First-principles data

| formula | space group | case | functional | remark | result |
|---|---|---|---|---|---|
| Hf₃Zr₄TiN₈ | R3̄m, rhombohedral | - | r2SCAN+SOC | - | density of states N(E) averaged over approximately EF ± 0.4 eV 0.332 states/eV per atom |
| Ir₄Cu₃O₁₂ | Im3̄, cubic | Au_{Cu}, 1 in 6 | HSE06 hybrid DFT | - | density of states N(E) averaged over approximately EF ± 0.4 eV 0.375 states/eV per atom |
| TiIrGe | P6̄m2, hexagonal | Ga_{Ge}, 1 in 12 | HISS | - | density of states N(E) averaged over approximately EF ± 0.4 eV 0.444 states/eV per atom |
| CuGaGe₃ | P3₁21, trigonal | - | HSE06 hybrid DFT | - | density of states N(E) averaged over approximately EF ± 0.4 eV 0.335 states/eV per atom |
| MgSc₄Ir₂Cu | R3̄m, rhombohedral | - | HSE06 hybrid DFT | - | density of states N(E) averaged over approximately EF ± 0.4 eV 0.528 states/eV per atom |
| Ta₅MoIr₆ | Cm, monoclinic | close pair | r2SCAN meta-GGA | - | density of states N(E) averaged over approximately EF ± 0.4 eV 0.680 states/eV per atom |
| Y₂Cu₂GeSn | P3m1, trigonal | - | r2SCAN meta-GGA | doubtful | density of states N(E) averaged over approximately EF ± 0.4 eV 0.180 states/eV per atom |
| CaLa₂CBi | P4/mmm, tetragonal | - | optB86b-vdW | - | density of states N(E) averaged over approximately EF ± 0.4 eV 0.549 states/eV per atom |
| CuAl2O4 | Fd-3m | Cl substituting for O, 12.5% Cl | HSE06 hybrid DFT | - | density of states N(E) averaged over approximately EF ± 0.4 eV 0.000 states/eV per atom; total spin magnetic moment of the cell 1 Bohr magnetons; largest single-site spin moment (m_max) 0.529 Bohr magnetons |
| CrTiZrN₃ | I4mm, tetragonal | - | r2SCAN meta-GGA | - | density of states N(E) averaged over approximately EF ± 0.4 eV 0.359 states/eV per atom; spin polarization near EF -3.10 %; largest single-site spin moment (m_max) 2.604 Bohr magnetons |
| Ti₂Pt₃Cu₃ | R32, rhombohedral | - | vdW-DF2 | - | density of states N(E) averaged over approximately EF ± 0.4 eV 0.421 states/eV per atom |
| TiB | Pnma, orthorhombic | Ga_{B}, 25% Ga | DFT (PBEsol) | - | density of states N(E) averaged over approximately EF ± 0.4 eV 0.591 states/eV per atom |